[PET-OMat-S (machine-learned potential)] Ba₂AgN (R3m): Voigt–Reuss–Hill shear modulus = 12.45 GPa, aggregate Young's modulus Y (VRH) = 32.69 GPa, second-order elastic constant C11 = 42.54 GPa, second-order elastic constant C12 = 25.54 GPa, second-order elastic constant C13 = 16.99 GPa, second-order elastic constant C33 = 57.78 GPa
[PET-OMAD-S+D3(BJ) (machine-learned potential)] MgCd2HgSe4 (Pmm2): Voigt–Reuss–Hill shear modulus = 12.53 GPa, aggregate Young's modulus Y (VRH) = 34.90 GPa, polycrystalline Poisson's ratio ν (Hill average) = 0.392, polycrystalline longitudinal sound velocity = 3.460 km/s, polycrystalline transverse sound velocity = 1.456 km/s, Debye temperature ΘD from the average sound velocity = 163.6 K
[rVV10] ordered LaTe₀.₂₅Se₀.₇₅At (Cm): Voigt–Reuss–Hill shear modulus = 8.09 GPa, aggregate Young's modulus Y (VRH) = 21.85 GPa, polycrystalline Poisson's ratio ν (Hill average) = 0.351, reciprocal of the direction-averaged inverse hole effective mass = 0.548 mₑ
[PET-OMAD-S (machine-learned potential)] CdHg5Se3Te3 (P3m1): Voigt–Reuss–Hill shear modulus = 12.56 GPa, aggregate Young's modulus Y (VRH) = 34.44 GPa, second-order elastic constant C11 = 61.68 GPa, second-order elastic constant C12 = 39.04 GPa, second-order elastic constant C13 = 30.82 GPa, second-order elastic constant C33 = 74.60 GPa